Simulation summary

formula	space group	system	theory	remark	result
rhombohedral Mo1 N2 Zr1	R3̄m, No. 166	+4.5% uniaxial strain along [1-100]	GGA-PBE	-	volume 11.2 Å³ per atom
trigonal Se5 Te1 Zn6	P3m1, No. 156	-	Stillinger-Weber (force field)	-	volume 23.8 Å³ per atom
tetragonal Co3 Pd3 Pt2	P4mm, No. 99	-	PET-OMat-S (machine-learned potential)	-	elastic constant C44 95.76 GPa; Poisson's ratio (Hill average) 0.307; longitudinal speed of sound in a polycrystal 4.529 km/s; transverse speed of sound in a polycrystal 2.388 km/s; elastic Debye temperature 331.0 K
tetragonal Fe1 Ni3 Pd3 Pt1	P4̄m2, No. 115	on the lattice of FeCo3PtNi3	GGA-PBE	-	magnetic moment 0.71 μB per atom
tetragonal O6 Pb2 Sn1 Zr1	P4mm, No. 99	-	SevenNet-0 (machine-learned potential)	without LO-TO splitting	highest zone-center phonon 727 cm⁻¹
tetragonal As1 Ga3 P2	I4̄m2, No. 119	-	optB88-vdW	doubtful: it includes the strain energy of another functional's geometry	formation energy -0.39 eV per atom
hexagonal Fe6 Ga1 Sn1	P6̄m2, No. 187	spins ferromagnetic	GGA-PBE	-	volume 13.0 Å³ per atom
2H-tungsten diselenide	-	-1.5% biaxial strain in the (0001) plane	PBE+D3(BJ)	-	energy relative to the unstrained cell 6.864 meV/atom; mean in-plane stress, positive in tension -3.715 GPa
orthorhombic Pb5 S1 Se2 Te2	Imm2, No. 44	-	revPBE	-	calculated band gap 0.63 eV
trigonal Pb1 Te4 Zn3	P3m1, No. 156	-	r²SCAN+D3(BJ)	-	calculated smallest direct gap 1.516 eV
trigonal selenium	-	-	revPBE+D3	-	electron effective mass 0.12 electron masses
BaSrH4	P4/mmm	-	GGA-PBEsol	doubtful	mean electronic relative permittivity 3.963; long-wavelength refractive index (mean over directions) 1.991
monoclinic Ge1 Si5	C2/m, No. 12	-3% uniaxial strain along [010]	LDA	-	lattice constant a 14.37 Å; lattice constant b 3.718 Å; lattice constant c 9.223 Å; density 2.987 g/cm³; mean distance to the nearest neighbour 2.323 Å; shortest distance from Ge to its first shell of neighbours 2.345 Å
rhombohedral As1 Ga1 In3 P3	R3m, No. 160	-1% biaxial strain in the (0001) plane	MACE-MPA-0+D3(BJ) (machine-learned potential)	-	volume 24.8 Å³ per atom
KBiVO4	R-3	-	PBE+U	-	formation energy -1.97 eV per atom
monoclinic Mo1 O5 Zr1	Pm, No. 6	-	MACE-MPA-0 (machine-learned potential)	without LO-TO splitting	highest zone-center phonon 813 cm⁻¹
Nb2Ti2CN3	Cmmm	-	GGA-PBE	-	calculated band gap 0.00 eV
rhombohedral La2 Mg17	R3̄m, No. 166	-	GGA-PBEsol	-	formation energy -0.07 eV per atom
hexagonal Hf1 Mo1 N2	P6̄m2, No. 187	-	r²SCAN+D3(BJ)+SOC	-	formation energy -1.01 eV per atom
trigonal Au1 In1 Sb2	P3m1, No. 156	-	GGA-PBEsol	-	formation energy 0.12 eV per atom
Zn4Ga2O7	P63/mmc	-	PBE0@PBE	-	calculated band gap 3.58 eV
orthorhombic O6 Sn1 Sr2 Ti1	Pmm2, No. 25	-	MACE-MPA-0 (machine-learned potential)	-	volume 13.1 Å³ per atom
tetragonal Pb4 Se5 Sn1	I4/mmm, No. 139	-3% biaxial strain in the (001) plane	GGA-PBEsol	-	energy relative to the unstrained cell 25.80 meV/atom; mean in-plane stress, positive in tension -5.308 GPa
trigonal In1 N3 Sc2	P3̄m1, No. 164	-	GGA-PBE	-	formation energy -1.15 eV per atom
Li2Cu2WS4	I-42m	-	r²SCAN	doubtful: it includes the strain energy of another functional's geometry	formation energy -0.55 eV per atom
CaV2B2O7	R-3c	-	PBE+U	-	volume 15.0 Å³ per atom
tetragonal O6 Sr2 Ti1 Zr1	I4/m, No. 87	-	SevenNet-0 (machine-learned potential)	-	volume 13.3 Å³ per atom
cubic lead titanate	Pm3̄m, No. 221	started as Pm-3m	HSE	-	calculated band gap 2.76 eV
AgCuNiAl	F-43m	-	GGA-PBEsol	-	volume 13.1 Å³ per atom
orthorhombic Mg1 O3 Zn2	Imm2, No. 44	-2.4% uniaxial strain along [001]	GGA-PBEsol	-	lowest optical phonon at the zone centre (negative if imaginary) 120.8 cm⁻¹; mean electronic relative permittivity 4.159; long-wavelength refractive index (mean over directions) 2.039
rhombohedral Al2 O6 Sc1 Y1	R3, No. 146	-	GGA-PBEsol	-	formation energy -3.39 eV per atom
MnI2	P-3m1	at 8 GPa	LDA+U	not the ground state	volume 26.1 Å³ per atom